Calculated properties

Within PBEsol, 4H-MnO₃Sr (P6₃/mmc) (+1.6% uniaxial deformation along [11̄00]) (remark: not the ground state) is found to have a magnetization M of 0.60 Bohr magnetons per atom.
Within PBE, NaCl-type CaSe (+1.5% uniaxial deformation along [110]) is found to have an average volume per atom of 26.7 Å³/atom.
Ba2SnGeF8 (P4mm) was studied in LDA (remark: doubtful: it includes the strain energy of another functional's geometry), where its E_f equals -3.28 eV per atom.
LaPt₄Si₄Y (Cmmm) (-1% uniaxial deformation along [100]) was studied in r2SCAN, where its mean density of states in a window of roughly ±0.2 eV centred on EF equals 0.347 states/eV per atom, its energy relative to the unstrained structure equals 0.393 meV per atom and its uniaxial stress (tension positive) equals -0.607 GPa.
AuCl₂Na (P4/mmm) was studied in WC, where its arithmetic mean of the Voigt and Reuss shear moduli equals 6.91 GPa, its Hill Young's modulus EH equals 19.83 GPa, its elastic stiffness coefficient c11 equals 58.86 GPa, its elastic stiffness coefficient c12 equals 54.53 GPa, its elastic stiffness coefficient c13 equals 36.22 GPa and its elastic stiffness coefficient c33 equals 83.25 GPa.
GeMgO₆Sc₂ (P2₁/c) (at a pressure of 5 GPa) was studied in r2SCAN, where its maximum distance from O to its first-shell neighbors equals 2.309 Å and its change in cell volume equals -2.552 %.
Ge2Sb2Te5 (Cm) (+3.6% biaxial strain in the (100) plane) was studied in r2SCAN, where its average in-plane stress (tensile positive) equals 1.891 GPa.
Within B3LYP, InGa2BN4 (P3m1) (on the lattice of InAl2BN4) is found to have a theoretical E_gap of 2.75 eV.